* α-cristobalite SiO$_{2}$(101) with a single-silanol density of 4.9 nm⁻², reaction O-InMe2* + H2O2 → O-InMe(OMe)* + H2O (oxidant's insertion; following O-H* + InMe3 → O-InMe2* + CH4; the grafted In is bonded to one O and one OH of the surface), 1.63 nm² supercell: transition-state theory on rev-vdW-DF2//r2SCAN+rVV10 (remark: not checked against measurements; a higher saddle may lie on the way; other bonds change too) common logarithm of the rate coefficient in s⁻¹ for reaction from the adsorbed state at T = 300 °C 6.2, common logarithm of the rate coefficient in s⁻¹ for reaction from the adsorbed state at T = 400 °C 7.3
* β-Si$_{3}$N$_{4}$(0001) terminated with 6.0 NH$_{2}$ and 6.0 NH groups per nm², reaction N-Zr(NEtMe)3* + NH3 + NH3 → N-Zr(NH2)(NEtMe)2* + HNEtMe + NH3 (co-reactant's ligand exchange; following N-H* + Zr(NEtMe)4 → N-Zr(NEtMe)3* + HNEtMe; the grafted Zr is bonded to one NH and one NH2 of the surface), 1.50 nm² supercell: transition-state theory on HSE06-D3(BJ)//r2SCAN+rVV10 with a ωB97M-V cluster correction (remark: r2SCAN+rVV10 missed its lab check on barriers; a higher saddle may lie on the way) common logarithm of the rate coefficient in s⁻¹ for reaction from the adsorbed state at T = 100 °C -6.4, common logarithm of the rate coefficient in s⁻¹ for reaction from the adsorbed state at T = 200 °C -2.6, common logarithm of the rate coefficient in s⁻¹ for reaction from the adsorbed state at T = 300 °C -0.1, common logarithm of the rate coefficient in s⁻¹ for reaction from the adsorbed state at T = 400 °C 1.6
* Ge(110) surface with all other surface sites capped by H, reaction PH2* + H* → PH* + H2(g) (elimination from an adsorbed fragment; the group's H leaves with the other site's H) at two bonded surface atoms (Ge-PH2 and Ge-H), 1.36 nm² surface cell: transition-state theory on HSE06-D3(BJ)//r2SCAN+rVV10 (remark: not checked against measurements) base-10 logarithm of the barrier-crossing rate constant in s⁻¹ at 300 °C -4.3, base-10 logarithm of the barrier-crossing rate constant in s⁻¹ at 400 °C -1.6, base-10 logarithm of the barrier-crossing rate constant in s⁻¹ at 500 °C 0.5